layered perovskite MnRb2F4
functional: r2SCAN
mass per unit volume: 4.05 g/cc
decomposition energy (negative if stable): -5 meV per atom
atomization energy per atom: 4.15 eV per atom
observed: density 3.95 g/cm³ (K2NiF4 type, 293 K, pycnometry)

CaNiGe2O6 in C2/c
functional: r2SCAN+U
mass per unit volume: 4.79 g/cc
decomposition energy (negative if stable): 6 meV per atom

Na2CrO3 in Fddd
functional: r2SCAN
volume per atom: 10.3 Å3/atom

FeLiAs in I-4m2
functional: r2SCAN
total magnetic moment per atom: 0.00 μB per atom